First-principles data

amorphous InGaZnO4 (cooled at 270 K/ps), Zn atom (bonded to 4 O; to 5 O without the defect; 3.42 Å from the defect) at an O vacancy (charge 0; the missing O was bonded to 1 In, 1 Ga and 2 Zn; nearest metals Zn at 1.7 Å, Zn at 1.7 Å, Ga at 1.7 Å, In at 2.4 Å and In at 3.4 Å) by r²SCAN (remark: not checked against measurements; a learned potential made the glass; includes a lasting rearrangement of the glass; with the core hole its sign may differ) -> initial-state Zn 1s binding-energy shift (relative to its element's mean in the defect-free film) -0.05 eV, initial-state Zn 1s binding-energy shift (relative to the same atom without the defect) 0.30 eV